DFT results

- monoclinic CdMg2Te3 (space group Cc): hybrid DFT (HSE06) optical permittivity ε_opt 5.54, refractive index n 2.35, refractive index anisotropy (Δn) 0.005, below-gap reflectance 0.163, electronic part of the polarisability (αel) 29.1 Å³ per formula unit
- orthorhombic ZnCa2As2 (space group Cmc21): DFT (r2SCAN) Fröhlich coupling constant α for electrons 0.714, electron polaron binding energy 21 meV, conduction-band polaron mass 0.40 m_0, hole Fröhlich parameter αh 0.727, hole-polaron binding energy Eb 21 meV, polaron mass for holes 0.44 m_0
- orthorhombic PtFeSr4O8 (space group Cmmm), at 300 K: r2SCAN+U κL ∥ a (within one 100 nm grain) 2.4 W m⁻¹ K⁻¹, lattice thermal conductivity κL of an individual 100 nm crystallite along the b axis 2.2 W m⁻¹ K⁻¹, κL along c in a single 100 nm grain 2.4 W m⁻¹ K⁻¹
- LaAg2O4 (space group C2/c): DFT (r2SCAN) one-dimensional rms displacement of Ag atoms at 298 K 0.075 angstrom, one-dimensional rms displacement of La atoms at 298 K 0.075 angstrom, one-dimensional rms displacement of O atoms at 298 K 0.089 angstrom
- tetragonal ZnCdTe2 (space group I-42d), electrons in the conduction band: HSE06 + SOC largest ratio of power factor to scattering time at 900 K with a thermopower of at least 100 μV/K in magnitude 6.4 ×10¹⁰ W/(m K² s)
- tetragonal Hg4MgSe5 (space group I-4m2), valence-band holes: HSE06 + SOC S at carrier concentration 1e+18 cm⁻³ and T = 600 K 31 μV K⁻¹, S at carrier concentration 1e+19 cm⁻³ and T = 600 K 372 μV K⁻¹, S at carrier concentration 1e+20 cm⁻³ and T = 600 K 203 μV K⁻¹, S at carrier concentration 1e+21 cm⁻³ and T = 600 K 74 μV K⁻¹
- MnGeSe3 (space group R-3), at 600 K: r2SCAN+rVV10 median group speed of heat-carrying modes in the direction of poorest heat conduction 1.4 km/s, median phonon scattering time for heat-carrying modes in the direction of poorest heat conduction 12 ps
- tetragonal ScLiO2 (space group I41/amd), electrons in the conduction band: HSE06 + SOC S at carrier concentration 1e+18 cm⁻³ and T = 300 K -466 μV K⁻¹, S at carrier concentration 1e+19 cm⁻³ and T = 300 K -271 μV K⁻¹, S at carrier concentration 1e+20 cm⁻³ and T = 300 K -104 μV K⁻¹, S at carrier concentration 1e+21 cm⁻³ and T = 300 K -54 μV K⁻¹